Computed values

Ti–O bond scission in Ti(OH)₂F-OTi(OH)₃, a molecular model of TiO₂, via acidic hydrolysis with H₃O⁺ in water, explicit solvation by 3 extra waters, 1 molar etchant, hydrolytic mechanism by ωB97M-V/SMD//B3LYP-D4 (remark: this method missed its lab check; the change with temperature is unreliable; the metal has fewer neighbors than in many solids, so may react far more easily than its film; the metal may hold too few waters; ωB97M-V's barriers on metals are below measured ones; forms with a further bridge, which can be much lower, were left out) => Gibbs energy barrier at 160 °C (largest rise from the reactants or any minimum reached first) 48.0 kJ/mol, log10 of the Eyring rate per bond in s⁻¹ (160 °C, 1 mol/L of etchant) 7.2